First-principles data

## Sb segregated to a substitutional site at the Σ5 (310)[001] STGB in fcc Cu, antimony at an areal density of one atom per 0.20 nm² of interface, tensile loading normal to the interface at 0 K, no transverse strain allowed, 40-site bicrystal with a minimum width of 3.6 Å and interfaces 12 Å apart
RPBE results
remark: not checked against measurements
gain in theoretical tensile strength over the clean boundary (negative if weakened): -10.9 %

## organosilicate glass (SiCOH) with one methyl group to three Si (modelled as Si30C10O55H30), one H2O molecule, at one cell's bottleneck, centred 1.86 Å from the nearest atom of the undisturbed glass, closest contact H to O 1.91 Å
transition-state theory on r²SCAN+rVV10 results
remark: not checked against measurements; the glass is a bond-switching model; uncertain by an order of magnitude or more; a real film may be far more permeable
log10 P at 200 °C for that cell (dilute-gas permeability P in mol/(m·s·Pa)): -12.9
log10 P at 400 °C for that cell (dilute-gas permeability P in mol/(m·s·Pa)): -13.3

## Cu on Zr's site in amorphous Zr41Si11N48, mean over sites
r2SCAN results
remark: not checked against measurements; a learned potential made the glass; some hops differ from the host atom's; some hops don't start from their lowest state; sites were chosen for an easy hop of the host's atom
vacancy binding energy, Eb, with a neighbouring Zr vacancy (positive if attractive): -1.03 eV

## H interstitial in 1:3:2 (In:Ga:Zn) amorphous In-Ga-Zn oxide, total charge -1, r(H–Zn) = 1.83 Å, r(H–In) = 1.97 Å, r(H···O) = 2.42 Å to the nearest O
r2SCAN results
remark: a learned potential made the glass; this method's wavenumbers just missed their lab check
highest-frequency H vibrational mode (harmonic): 1179 1/cm
Bader atomic charge of H: -0.45 e

## In-Ga-Zn oxide (amorphous, 3:1:1 metal atomic ratio), O atom (bonded to 1 In, 1 Ga and 1 Zn at 1.88 to 2.12 Å), melt-quench model no. 1, without defects
r2SCAN results
remark: such values missed their lab check; a learned potential made the glass
¹⁷O QCC (C_Q): 5.75 MHz
asymmetry parameter of the nuclear quadrupole interaction: 0.49

## 3C-SiC (space group F4̄3m, no. 216), substitutional hydrogen on the carbon site, uncharged, unpaired electrons: 1, H shifted off its ideal site
r²SCAN + T-matrix and Boltzmann transport results
remark: this method missed its lab check; leaves out scattering by the defect's spin or reorientation; may not be converged in the phonon mesh
critical defect concentration for a 10% drop in κL at 300 K: 2.3e+18 per cm³
critical defect concentration for a 50% drop in κL at 300 K: 4.3e+19 per cm³

## InGaZnO₄ (R3m) doped with aluminum to 7.7×10²⁰ atoms/cm³ (6.25% of the indium sites), crystal with separate Ga and Zn layers, neutral dopants in a periodic supercell, undoped r2SCAN lattice parameters, without SOC
r2SCAN results
remark: not checked against measurements
doping-induced valence band edge shift (aligned at the host cores): 0.005 eV
spectral weight PKm(k) of the valence band edge state: 98 %
VBM weight on Al: 0.0 %
ΔEC on doping (host-core aligned): 0.010 eV
Bloch spectral weight of the CB edge: 100 %
Al character at the bottom of the conduction band: 0.6 %

## W(NtBu)2(NMe2)2 adsorbed on amorphous SiO2 with 4.1 OH per nm², intact molecule, surface coverage 0.34 nm^-2
r²SCAN+rVV10 results
remark: one small patch, and a learned potential made the glass; the surface is metastable, as it has a lower form
shortest O-H···N hydrogen bond length, from surface H to acceptor N: 1.82 angstrom
largest change in W-N bond length on adsorption: 0.032 angstrom
largest change in C-N bond length on adsorption: 0.023 angstrom

## elementary step AlH₂(N(CH₃)₃)* → AlH(N(CH₃)₃)* + H* over the Al-terminated RuAl(100) slab
harmonic transition-state theory on r²SCAN+rVV10//rev-vdW-DF2 results
remark: the same calculation in rev-vdW-DF2 missed its lab check on barriers
base-10 logarithm of the forward reaction rate constant in s⁻¹ at 200 °C: 1.0
base-10 logarithm of the forward reaction rate constant in s⁻¹ at 300 °C: 3.2
base-10 logarithm of the forward reaction rate constant in s⁻¹ at 400 °C: 4.8
common logarithm of the rate constant of the back reaction in s⁻¹ per site, at 300 °C and unit coverages: 10.8

## a random wurtzite Al0.917Sc0.083N alloy
r2SCAN results
mean Bader charge per Al atom: 2.50 e
mean Bader charge per Sc atom: 1.89 e
mean Bader charge per N atom: -2.45 e

## In-Ga-Zn oxide (amorphous, 3:2:1 metal atomic ratio), O atom (bonded to 2 In and 1 Zn at 1.90 to 2.08 Å), melt-quench model no. 1, without defects
LAK on r²SCAN geometries results
remark: such values missed their lab check; a learned potential made the glass
¹⁷O QCC (C_Q): 4.21 MHz

## amorphous In-Ga-Zn oxide (In:Ga:Zn = 5:1:3), In atom (bonded to 6 O; 2.60 Å from the defect) at interstitial H (charge -1; as a hydroxyl; nearest metals In at 2.4 Å, In at 2.6 Å, In at 2.6 Å, Ga at 2.7 Å and In at 3.0 Å)
r2SCAN results
remark: not checked against measurements; a learned potential made the glass; the structure isn't a minimum in HSE06; it may ionize in a larger cell; metals trap two of the electrons, and in HSE06 such forms are almost never as stable as charge +1; without the cell's charged background, about 0.2 eV higher per unit of positive charge; with the core hole its sign may differ
initial-state In 1s core-level binding energy shift relative to the In average in the defect-free film: 0.20 eV
initial-state In 1s core-level binding energy shift relative to the same atom in the defect-free structure: 0.23 eV